Calculated properties

Within DFT-PBEsol, Ti3Zr in P-6m2 (on the lattice of Sc3Zr) is found to have a N(E) within ~0.2 eV of E_F of 1.518 states/eV per atom, a mean Fermi speed of 1.969 10⁵ m/s, an orientationally averaged unscreened plasma frequency of 2.840 eV, an in-plane Drude plasma frequency of 3.159 eV, a c-axis Drude plasma frequency of 2.059 eV and a direction-averaged ρλ of 16.25 10⁻¹⁶ Ω m².